Computed values

| crystal | space group | system | method | remark | result |
|---|---|---|---|---|---|
| Th2GeTe | #166 | (10-17) surface | GGA-PBEsol | - | γ_surf 0.99 J/m2 |
| SrLaPrCo2ThO8 | #8 | - | HSE06 hybrid DFT | 4f levels left out | calculated minimum direct band gap 3.50 eV |